GGA-PBE run on Hf2Zr2AuCu(100) slab in C2/m, No. 12, d_slab = 11.2 Å finished: density of states within about 0.2 eV of the Fermi level = 1.386 states/eV per atom
GGA-PBEsol run on CGeSi6 in P3m1, No. 156 finished: density of states within about 0.2 eV of the Fermi level = 0.106 states/eV per atom
GGA-PBE run on TaN(11-20) slab in P-6m2, No. 187, d_slab = 5.8 Å finished: density of states within about 0.2 eV of the Fermi level = 0.596 states/eV per atom
DFT-LDA run on CrSb2 in Pnnm finished: density of states within about 0.2 eV of the Fermi level = 0.592 states/eV per atom, spin polarisation near the Fermi level = -90.23 %, largest spin moment on one atom = 1.980 μB; vs observed: ordered moment 1.94 μB (marcasite/loellingite type, for Cr, 4 K, neutron diffraction)
DFT-LDA run on ZrTe2 in P-3m1, sheet, 1 layer finished: density of states within about 0.2 eV of the Fermi level = 0.344 states/eV per atom
DFT-LDA run on BaSi, (100) film, about 8 Å thick, with Y for the outermost Ba finished: density of states within about 0.2 eV of the Fermi level = 1.125 states/eV per atom
r²SCAN run on CoSi2, slab cut parallel to the (110) plane, thickness ~9 Å, Ti replacing the outermost Si atoms finished: density of states within about 0.2 eV of the Fermi level = 0.434 states/eV per atom, spin polarisation near the Fermi level = 3.55 %, largest spin moment on one atom = 0.061 μB
PW91 run on MoRuN2(11-20) slab in P63/mmc, No. 194, d_slab = 4.3 Å finished: density of states within about 0.2 eV of the Fermi level = 0.805 states/eV per atom
DFT-LDA run on RhCo in P-6m2, No. 187 finished: density of states within about 0.2 eV of the Fermi level = 1.478 states/eV per atom, mean Fermi velocity = 3.023 10⁵ m/s, spin polarisation near the Fermi level = 13.18 %, largest spin moment on one atom = 1.694 μB
DFT-LDA run on HfZrN2(101) slab in I41/amd, No. 141, d_slab = 8.1 Å finished: density of states within about 0.2 eV of the Fermi level = 0.504 states/eV per atom
GGA-PBEsol run on Co2NiSi6(100) slab in I4/mmm, No. 139, d_slab = 7.5 Å finished: density of states within about 0.2 eV of the Fermi level = 0.544 states/eV per atom
DFT-LDA run on V2CB(110) slab in P4/mmm, No. 123, d_slab = 6.3 Å finished: density of states within about 0.2 eV of the Fermi level = 0.283 states/eV per atom